First-principles data

With r2SCAN+rVV10, we obtain for Cs<sub>3</sub>PaPu<sub>2</sub>S<sub>6</sub> (C2/m, no. 12) (remark: metallic, and in good metals electrons carry most of the heat) a bulk over shear modulus of 1.71, a longitudinal sound speed of 3.45 km/s, a transverse sound speed of 1.98 km/s, a mean sound speed of 2.20 km/s, a Debye temperature of 211 K and a minimum lattice thermal conductivity of 0.43 W/(m K). Calculations on Cu2MgSiSe2S2 (Fmm2) with r²SCAN yield an electron mass (along a) of 0.24 m_e, an electron mass (along b) of 0.25 m_e and an electron mass (along c) of 0.26 m_e.